Computed values

the gas-phase reaction Y(OMe)3 + H2O → Y(OH)(OMe)2 + MeOH by ωB97M(2)//PBE0-D3(BJ) (remark: not checked against measurements; the saddle lies below the separated products; the reactants first form a complex; the barrier from the reactants' complex may be much higher) → single-step enthalpy barrier at 298 K from separated reactants -75.0 kJ/mol
gas-phase ligand exchange InCp + Al(CH3)3 → In(CH3) + Al(CH3)2Cp by PBE0-D3(BJ)//ωB97X-D3(BJ) (remark: not checked against measurements; the saddle lies below the separated products; a lower saddle may exist) → enthalpy of the singlet transition state relative to the separated reactants at 298 K 83.2 kJ/mol
gas-phase reaction YH3 + NH3 → YH2(NH2) + H2 by ωB97M(2)//PBE0-D3(BJ) (remark: not checked against measurements; the reactants first form a complex; the barrier from the reactants' complex may be much higher) → single-step enthalpy barrier at 298 K from separated reactants -75.2 kJ/mol
the gas-phase oxidative addition PtCl2(CO)2 + CH4 → PtH(CH3)Cl2(CO)2 by PW6B95-D3(BJ)//ωB97X-D3(BJ) (remark: the same calculation in ωB97M-V missed its lab check on activation energies) → enthalpy of the singlet transition state relative to the separated reactants at 298 K 226.7 kJ/mol